Calculated properties

## TiMoS2Se2 [P-6m2], neutral S-on-Mo antisite, 24-atom cell
PBE+D3(BJ) results
mean outward shift of the defect site's first shell of neighbours: 0.057 Å
largest shift of a host atom: 0.112 Å